Computed values

monoclinic cadmium ruthenium telluride Cd$_{11}$RuTe$_{12}$ [C2] | PBEsol+DMFT | max. long-lived d moment (PM state) 1.668 μ_B | max. instantaneous d moment 2.006 μ_B
orthorhombic Ru-Ir-Co compound RuIrCo$_3$(010) surface [Imm2], 3.5 Å thick film | PBEsol+DMFT | max. long-lived d moment (PM state) 1.161 μ_B | max. instantaneous d moment 1.737 μ_B | effective mass enhancement 2.807
rhombohedral titanium nickel sulfide Ti$_3$NiS$_6$(11$\bar{2}$0) surface [R$\bar{3}$], 5.8 Å thick film | PBEsol+DMFT | max. long-lived d moment (PM state) 0.234 μ_B | max. instantaneous d moment 1.499 μ_B
rubidium titanium selenide RbTiSe$_2$, (001) thin film, ~8 Å thick, indexed on the ordered crystal's axes | PBEsol+DMFT | max. long-lived d moment (PM state) 1.047 μ_B | max. instantaneous d moment 1.681 μ_B
L12 Pt$_3$Fe [Pm$\bar{3}$m], point defect $\mathrm{Zr_{Fe}}$, 1 out of 8 | PBEsol+DMFT (remark: not the ground state) | max. long-lived d moment (PM state) 2.949 μ_B | max. instantaneous d moment 3.084 μ_B
γ′-Co$_3$Ti, point defect $\mathrm{Ge_{Ti}}$, 1 out of 8 | PBEsol+DMFT | max. long-lived d moment (PM state) 0.395 μ_B | max. instantaneous d moment 1.614 μ_B
trigonal sodium silver manganese telluride NaAgMnTe$_2$ [P3m1], point defect $\mathrm{S_{Te}}$ (next to 1 Ag and 3 Mn), 1 out of 12 | PBEsol+DMFT (remark: not the ground state) | max. long-lived d moment (PM state) 4.826 μ_B | max. instantaneous d moment 4.844 μ_B
Fe2PtPdNi2 [P4/mmm], (110) surface, 3.7 Å film | PBEsol+DMFT | max. long-lived d moment (PM state) 2.893 μ_B | max. instantaneous d moment 2.994 μ_B
trigonal Fe-Sn compound Fe$_5$Sn(10$\bar{1}$0) surface [P$\bar{3}$m1], 10.6 Å thick film | PBEsol+DMFT | max. long-lived d moment (PM state) 2.529 μ_B | max. instantaneous d moment 2.743 μ_B
tetragonal Fe-Co-Pd-Ni compound Fe$_5$CoPd$_2$Ni$_2$ [P4/mmm] | PBEsol+DMFT | max. long-lived d moment (PM state) 2.595 μ_B | max. instantaneous d moment 2.792 μ_B
BaYCuNiO5 [P4mm], Ag substituting for Cu, 1 in 4 | PBEsol+DMFT | max. long-lived d moment (PM state) 1.418 μ_B | max. instantaneous d moment 1.680 μ_B
tetragonal manganese silver indium selenide MnAgIn$_2$Se$_4$ [I$\bar{4}$2m] | PBEsol+DMFT | max. long-lived d moment (PM state) 4.191 μ_B | max. instantaneous d moment 4.253 μ_B
Hf6NiSe2 [P31m] | PBEsol+DMFT | max. long-lived d moment (PM state) 0.070 μ_B | max. instantaneous d moment 1.067 μ_B
Li4V4Os4SnPb3 [P-43m] | PBEsol+DMFT | max. long-lived d moment (PM state) 0.130 μ_B | max. instantaneous d moment 1.907 μ_B
hexagonal La-Cr-Al compound La$_2$CrAl$_3$(10$\bar{1}$0) surface [P6$_3$/mmc], 9.9 Å thick film | PBEsol+DMFT | max. long-lived d moment (PM state) 4.036 μ_B | max. instantaneous d moment 4.177 μ_B
NdCrO4 [I41/amd], (110) surface, 5.1 Å film | PBEsol+DMFT | max. long-lived d moment (PM state) 0.953 μ_B | max. instantaneous d moment 1.780 μ_B | effective mass enhancement 2.766
Fe4Ir2GaGe [P-4m2] | PBEsol+DMFT | max. long-lived d moment (PM state) 2.562 μ_B | max. instantaneous d moment 2.770 μ_B
cubic Ir-Rh compound Ir$_3$Rh(111) surface [Pm$\bar{3}$m], 4.4 Å thick film | PBEsol+DMFT | max. long-lived d moment (PM state) 0.169 μ_B | max. instantaneous d moment 1.303 μ_B | effective mass enhancement 1.065
tetragonal Fe-Co-Ni compound Fe$_5$Co$_4$Ni [P4/m] | PBEsol+DMFT | max. long-lived d moment (PM state) 2.421 μ_B | max. instantaneous d moment 2.682 μ_B
PtCo2CuRu4 [P4mm] | PBEsol+DMFT | max. long-lived d moment (PM state) 0.561 μ_B | max. instantaneous d moment 1.595 μ_B | effective mass enhancement 1.545
TiAl3-type Pd$_3$V(100) surface, 3.8 Å thick film | PBEsol+DMFT (remark: not the ground state) | max. long-lived d moment (PM state) 1.862 μ_B | max. instantaneous d moment 2.488 μ_B | effective mass enhancement 2.459
L21 AlCo$_2$Hf, neutral point defect $\mathrm{V_{Hf}}$, 32 atoms per supercell | PBEsol+DMFT | max. long-lived d moment (PM state) 0.314 μ_B | max. instantaneous d moment 1.445 μ_B
anti-rutile Ti$_2$N | PBEsol+DMFT | max. long-lived d moment (PM state) 0.068 μ_B | max. instantaneous d moment 1.562 μ_B
cubic tantalum manganese silicide TaMn$_2$Si(110) surface [Fm$\bar{3}$m], 8.2 Å thick film | PBEsol+DMFT | max. long-lived d moment (PM state) 1.372 μ_B | max. instantaneous d moment 2.334 μ_B | effective mass enhancement 2.309
orthorhombic GeS, point defect $\mathrm{Ru_{Ge}}$, 1 out of 16 | PBEsol+DMFT | max. long-lived d moment (PM state) 0.017 μ_B | max. instantaneous d moment 1.297 μ_B
BaNi4O8 [R-3m], W substituting for Ni (site 1 of 2), 6.25% W | PBEsol+DMFT | max. long-lived d moment (PM state) 1.197 μ_B | max. instantaneous d moment 1.496 μ_B
orthorhombic FeAsO$_4$(100) surface [Pmn2$_1$], 8.7 Å thick film | PBEsol+DMFT (remark: not the ground state) | max. long-lived d moment (PM state) 4.723 μ_B | max. instantaneous d moment 4.749 μ_B
tetragonal calcium nickel oxide CaNiO$_3$(100) surface [I4/mcm], 5.0 Å thick film | PBEsol+DMFT | max. long-lived d moment (PM state) 0.041 μ_B | max. instantaneous d moment 1.274 μ_B
FeRuAg2O8 [I-4] | PBEsol+DMFT | max. long-lived d moment (PM state) 1.074 μ_B | max. instantaneous d moment 1.996 μ_B
orthorhombic NbBr$_2$I$_2$ [Immm], point defect $\mathrm{Se_{I}}$ (site 1 of 2), 1 out of 16 | PBEsol+DMFT | max. long-lived d moment (PM state) 0.403 μ_B | max. instantaneous d moment 1.671 μ_B
trigonal chromium tantalum niobium carbide Cr$_3$Ta$_2$NbC$_6$ [P3m1], point defect $\mathrm{P_{C}}$ (site 5 of 6), 1 out of 24 | PBEsol+DMFT | max. long-lived d moment (PM state) 1.204 μ_B | max. instantaneous d moment 2.178 μ_B
Ruddlesden–Popper Ti$_2$Sr$_3$O$_7$, point defect $\mathrm{Mo_{Sr}}$ (12-fold site), 8.33% Mo doping | PBEsol+DMFT | max. long-lived d moment (PM state) 3.766 μ_B | max. instantaneous d moment 3.848 μ_B